PET-OMat-S (machine-learned potential) gives monoclinic Mn2K2O3 (space group P2_1/c, no. 14) (-2.25% biaxial strain parallel to (100), zero out-of-plane strain) a strain energy of 7.729 meV atom⁻¹ and an average in-plane stress (σ_xx + σ_yy)/2 (tensile > 0) of -3.415 GPa.

PBE gives rhombohedral Zr3Si3N8 (space group R3, no. 146) ([0001] axis strained by +1.6%, remaining dimensions unchanged) a strain energy of 3.271 meV atom⁻¹ and a σ (uniaxial, tension positive) of 5.577 GPa.